First-principles data

Within DFT-r2SCAN, TmAgSe2 in P212121 is found to have an enthalpy of formation of -1.41 eV/atom.

L12 Pt3Sn in Pm-3m was studied in DFT-r2SCAN, where its crystal density equals 17.92 g/cm3, its atomisation energy per atom equals 5.47 eV/atom and its electronic density of states at the Fermi level N(E_F) equals 0.303 per eV per atom.

monoclinic As2 S2 Te1 in P21/c, no. 14 was studied in DFT-HSE06, where its calculated minimum vertical gap between the valence and conduction bands equals 2.10 eV.

Within DFT-r2SCAN, tetragonal Ga1 Li1 S4 Ti1 in I-4, no. 82 is found to have an atomic volume of 22.7 Å3/atom.